{"formula": "Na2Cu2ThS4", "sg": "C2/m", "xc": "r²SCAN", "average Bader volume per Na atom [Å³]": 10.2, "average Bader volume per Cu atom [Å³]": 13.3, "average Bader volume per Th atom [Å³]": 20.0, "average Bader volume per S atom [Å³]": 30.4}
{"formula": "La4CSe3", "sg": "P2/c", "xc": "r²SCAN+rVV10", "mean atomic volume [A^3/atom]": 27}
{"formula": "CaIn2Sb2", "sg": "P6_3/mmc", "xc": "r²SCAN+rVV10", "zz component of the Ca electric-field-gradient tensor in its principal axis system [×10²¹ V/m²]": 0.53, "asymmetry parameter of the electric field gradient at Ca": 0.00, "unsigned quadrupole coupling constant (QCC) of Ca [MHz]": 0.523, "highest zero-field quadrupole resonance frequency of the Ca nuclei [MHz]": 0.112, "zz component of the In electric-field-gradient tensor in its principal axis system [×10²¹ V/m²]": -8.85, "asymmetry parameter of the electric field gradient at In": 0.00}
{"formula": "CaGa4S7", "sg": "Pmn2_1", "xc": "r²SCAN shifted to the HSE06 gap", "direct optical absorption onset E_onset at 1 μm⁻¹ [eV]": 4.03, "computed absorption onset energy minus bandgap [eV]": 0.24, "direct optical absorption onset E_onset at 10 μm⁻¹ [eV]": 4.46, "589 nm absorption coefficient due to k-conserving transitions [per μm]": 0.00, "η_max of an ideal 0.5 μm thick solar cell (direct transitions only) [%]": 0.1}
{"formula": "ScHf2Zr3N6", "sg": "C2/m", "xc": "r²SCAN", "number of electrons in occupied 2p states per N atom": 4.2, "band center ε_2p − E_F of occupied N states [eV]": -5.31}
{"formula": "CaAl2Cl8", "sg": "I4_1/acd", "xc": "r²SCAN+rVV10 shifted to the HSE06 gap", "zero-frequency electronic refractive index": 1.63, "optical dielectric constant": 2.67, "refractive index at 589 nm": 1.65, "zero-frequency electronic birefringence Δn(0)": 0.005, "birefringence at 589 nm": 0.005, "ν_d": 49}
{"formula": "TiSiAs", "sg": "P4/nmm", "xc": "r²SCAN", "NN Si–Si separation [angstrom]": 2.45, "shortest Ti–As distance [angstrom]": 2.63}
{"formula": "Ag2NiInF7", "sg": "Imma", "xc": "r²SCAN+U shifted to the HSE06 gap", "refractive index along the a axis at 589 nm": 1.61, "RI at 589 nm (along b)": 1.60, "refractive index n_c at 589 nm": 1.60}
{"formula": "Ca3Au2Ga9", "sg": "Immm", "xc": "r²SCAN", "formation energy from the elements [eV/atom]": -0.5}
{"formula": "Ba3Sc2O5S", "sg": "P4/mmm", "xc": "r²SCAN", "energy separation ΔE to the next valence band [eV]": 0.00}
{"formula": "BiCuOSe", "sg": "P4/nmm", "xc": "r²SCAN", "number of electrons in occupied 6s states per Bi atom": 1.8, "band center ε_6s − E_VBM of occupied Bi states [eV]": -10.46, "number of electrons in occupied 6p states per Bi atom": 1.5, "band center ε_6p − E_VBM of occupied Bi states [eV]": -5.26, "number of electrons in occupied 3d states per Cu atom": 9.8, "band center ε_3d − E_VBM of occupied Cu states [eV]": -2.02}
{"formula": "C8H12N2O8Zn", "sg": "P21/c", "xc": "r²SCAN+rVV10", "44 component of the elastic stiffness tensor in Voigt notation [GPa]": 4.3, "55 component of the elastic stiffness tensor in Voigt notation [GPa]": 8.5, "66 component of the elastic stiffness tensor in Voigt notation [GPa]": 11.1, "15 component of the elastic stiffness tensor in Voigt notation [GPa]": -11.8, "25 component of the elastic stiffness tensor in Voigt notation [GPa]": -3.9, "35 component of the elastic stiffness tensor in Voigt notation [GPa]": -4.4}
{"formula": "Pr2Cu2O5", "sg": "Pbam", "xc": "r²SCAN+U", "remark": "4f levels left out", "E_hull [meV/atom]": 17, "D_calc [g/cm^3]": 7.37, "μ_net without 4f moments [μB per formula unit]": 0.00}
{"formula": "FrBiF6", "sg": "R-3", "xc": "r²SCAN shifted to the HSE06 gap + SOC", "direct optical absorption onset E_onset at 1 μm⁻¹ [eV]": 4.98, "computed absorption onset energy minus bandgap [eV]": 0.15, "direct optical absorption onset E_onset at 10 μm⁻¹ [eV]": 5.25, "589 nm absorption coefficient due to k-conserving transitions [per μm]": 0.00, "η_max of an ideal 0.5 μm thick solar cell (direct transitions only) [%]": 0.0}
{"formula": "Au5Sn", "sg": "Cmmm", "xc": "r²SCAN", "g(E_F) [per eV per atom]": 0.29}
{"formula": "CaAl3", "sg": "Pmmn", "xc": "r²SCAN", "average Bader volume per Ca atom [Å³]": 15.1, "average Bader volume per Al atom [Å³]": 23.4}